Computed values

Compound	Symmetry	System	Functional	Remark	Result
hydroxylated α-cristobalite SiO2(101) (single silanols, 4.9 OH/nm²)	-	C atom (in a molecule with no bond to the surface; bonded to 3 H and O; one of 3 alike) of intact adsorbed Si(nPr)(OMe)3, coverage = 0.61/nm2	r2SCAN on r2SCAN+rVV10 geometries	-	net Bader charge of the carbon atom in the ground state 0.46 e; Bader charge of C with the core hole (hole charge included) -0.59 e; core-hole-induced increase in the adsorbate's Bader electron count (overestimates CT) 0.06; range of initial-state C 1s core-level shifts among like atoms (max − min) 0.33 eV
4H-SiC	P63mc	Mg on Si's site next to interstitial C, 4H polytype, charge -2, on the Si site with 4 C at 1.88 to 1.89 Å and the C site with 4 Si at 1.88 to 1.90 Å	r2SCAN	-	Bader partial charge q on one carbon atom lying 2.7 Å from the defect center -2.73 e; Bader partial charge q on one silicon atom lying 2.9 Å from the defect center 2.74 e; Bader partial charge q on one carbon atom lying 3.1 Å from the defect center -2.74 e; Bader partial charge q on one silicon atom lying 3.6 Å from the defect center 2.71 e; Bader partial charge q on one carbon atom lying 3.6 Å from the defect center -2.71 e; Bader partial charge q on one silicon atom lying 3.7 Å from the defect center 2.75 e
baddeleyite (ZrO2)	-	C-Al pair (C(O)–Al(Zr)), charge +1, on the O site with 3 Zr at 2.05 to 2.16 Å, atom: C with 2 O at 1.44 to 1.49 Å, 1 Al at 1.92 Å and 1 Zr at 2.39 Å, part of the defect	r2SCAN	-	net Bader charge on C in the ground state -0.07 e
pristine monoclinic HfO2(-111)	-	C atom (in C6H4N3; bonded to N and 2 C; one of 2 alike) of reacted benzotriazole (split into C6H4N3 (on Hf) and H (on O)), coverage = 0.76/nm2	r2SCAN on r2SCAN+rVV10 geometries	other products may be lower	net Bader charge of the carbon atom in the ground state 0.55 e; Bader charge of C with the core hole (hole charge included) -0.82 e; core-hole-induced increase in the adsorbate's Bader electron count (overestimates CT) 0.15; range of initial-state C 1s core-level shifts among like atoms (max − min) 0.29 eV
Si(100)-(2×1):H,OH with one of each on every dimer and all OH along the same edge of the row	-	C atom (in a molecule with no bond to the surface; bonded to 2 O and C) of intact adsorbed EtCOOH, coverage = 0.85/nm2	r2SCAN on r2SCAN+rVV10 geometries	the surface is metastable, as it has a lower form; at best metastable, as a reacted form is lower	net Bader charge of the carbon atom in the ground state 1.60 e
pristine platinum (111) substrate	-	C atom (in CH3; bonded to 3 H, and to Pt of the surface; one of 2 alike) of reacted AlMe3 (split into CH3Al (on Pt) and 2 × CH3 (on Pt)), coverage = 0.94/nm2	r2SCAN on r2SCAN+rVV10 geometries	other products may be lower	net Bader charge of the carbon atom in the ground state -0.14 e; Bader charge of C with the core hole (hole charge included) -1.05 e; core-hole-induced increase in the adsorbate's Bader electron count (overestimates CT) 0.76; range of initial-state C 1s core-level shifts among like atoms (max − min) 0.06 eV